* Ga1 Ni2 Sb1 Zr2 (space group I-42d): HSE06 + spin-orbit coupling carrier concentration n = p in the undoped material at 600 K 2.1e+17 cm⁻³, carrier concentration n = p in the undoped material at 900 K 4.3e+18 cm⁻³